crystal; symmetry; system; theory; remark; anisotropic component (A∥ − A_iso)/2 of the ⁹¹Zr hyperfine tensor [MHz]
monoclinic O2Zr; No. 14; Cl(O)–H(i) pair, charge -1, spin 1/2, on the O site with 3 Zr at a mean 2.09 Å, about C1 symmetry, nucleus: Zr with 7 O at 2.05 to 2.28 Å, 3.17 Å from the atom with the most spin; PBEsol on HSE06 geometries; "hardly checked against measurements for such a metal; the orbital term is left out, and may be large; the isotropic part lacks core polarization"; -4.78
ordered Hf0.5Zr0.5O2; No. 7; Si(Hf)–Si(Hf) pair, polar orthorhombic phase, Hf and Zr in alternate (001) planes, charge +1, spin 1/2, about C1 symmetry, nucleus: Zr with 7 O at 2.05 to 2.66 Å, 2.66 Å from the atom with the most spin; PBEsol on HSE06 geometries; "a lower, rearranged state exists; the isotropic part lacks core polarization"; 0.18
A-La2O3; -; Y(La)–Zr(La) pair, charge 0, spin 1/2, about Cs symmetry, nucleus: Zr with 5 O at 2.06 to 2.13 Å, part of the defect and with the most spin; PBEsol on HSE06 geometries; "this charge is never the stable one; the isotropic part lacks core polarization"; -6.48
zircon (O4SiZr); -; La(Zr)–V(O) pair, charge 0, spin 1/2, about Cs symmetry, nucleus: Zr with 8 O at 2.10 to 2.28 Å, 3.64 Å from the atom with the most spin; r²SCAN on HSE06 geometries; "this charge is never the stable one; the isotropic part lacks core polarization; in a test radical the isotropic part was over 25% off the all-electron value"; -2.36
ferroelectric orthorhombic HfO2; -; C(O)–Zr(Hf) pair, charge -1, spin 1/2, on the O site with 4 Hf at a mean 2.18 Å, about C1 symmetry, nucleus: Zr with 6 O at 2.05 to 2.29 Å and 1 C at 2.19 Å, part of the defect, 2.19 Å from the atom with the most spin; DD-PBE0 on HSE06 geometries; "this charge is never the stable one; the electron may be partly the host's own; the isotropic part lacks core polarization"; -8.72
alpha-Al2O3; -; Cl(O)–Zr(Al) pair, charge +1, spin 1/2, about C1 symmetry, nucleus: Zr with 5 O at 2.01 to 2.27 Å and 1 Cl at 2.39 Å, part of the defect and with the most spin; PBEsol on HSE06 geometries; "hardly checked against measurements for such a metal; the orbital term is left out, and may be large; the isotropic part lacks core polarization"; 24.3
2H-AlN; -; B(Al)–Zr(Al) pair, charge 0, spin 1/2, about C1 symmetry, nucleus: Zr with 5 N at 2.08 to 2.77 Å, part of the defect and with the most spin; DD-PBE0 on HSE06 geometries; "hardly checked against measurements for such a metal; the orbital term is left out, and may be large; the isotropic part lacks core polarization"; -14.4